DFT results

| compound | symmetry | system | method | E_vac − E_F [eV] |
|---|---|---|---|---|
| Ca2Ga3Al | Cm | (010) surface, 9.0 Å film | HSEsol | 3.8 |